At the r²SCAN+rVV10 level, Tl₃Sb₂Cl₉ (Pnma, orthorhombic) shows an E_form of -1.1 eV atom⁻¹.